Computed values

Within LDA (VWN), PtPd3 in Cmmm (remark: doubtful: it includes the strain energy of another functional's geometry) is found to have an energy relative to the Pm$\bar{3}$m phase of 0.72 meV atom⁻¹. CaWO4 in I41/amd was studied in HSE, where its calculated electronic band gap equals 5.9 eV. Within LDA, alpha-arsenic (ε_[11$\bar{2}$0] = -1%, uniaxial) is found to have a lowest optical-branch frequency at the BZ center (negative for an imaginary mode) of 154.8 1/cm. ordered Ge$_{0.25}$Si$_{0.75}$ in P$\bar{4}$m2 (under 6 GPa) was studied in GGA-PBEsol, where its lowest optical-branch frequency at the BZ center (negative for an imaginary mode) equals 91.55 1/cm. ordered Mg$_{0.2}$Zn$_{0.8}$S$_{0.8}$Se$_{0.2}$ in R3m (+3% (0001) biaxial strain, out-of-plane dimension fixed) was studied in HSE, where its calculated minimum direct band gap equals 2.620 eV. Within DD-RSH-CAM, ordered PtI$_{0.5}$Br$_{1.5}$ in P1 (-1% (001) biaxial strain) is found to have a calculated electronic band gap of 2.9 eV. Within LDA, TiAs in P4/nmm is found to have a density of electronic states g(E) within roughly 0.2 eV on either side of the Fermi level of 0.669 states/eV per atom and a Fermi-surface average of v$_{F}$ of 3.800 10⁵ m/s. Within HLE16, Mg2Ge2PSb3 in C2 is found to have an electron band mass of 0.09 m_0.